| formula | symmetry | system | functional | result |
|---|---|---|---|---|
| trigonal GeSn2C3 | P3m1 | at 6 gigapascals | r2SCAN | density of states within about 0.2 eV of the Fermi level 0.237 states/eV per atom |
| rhombohedral RuCo3 | R-3m | - | PBE | density of states within about 0.2 eV of the Fermi level 1.345 states/eV per atom; mean Fermi velocity 3.026 10⁵ m/s; spin polarisation near the Fermi level -34.79 %; largest spin moment on one atom 1.694 μB |
| cubic RuNi2Sn | Fm-3m | - | PBE | volume 13.8 Å³/atom |
| monoclinic CoPS3 | C2/m | - | rev-vdW-DF2 | volume 17.3 Å³/atom |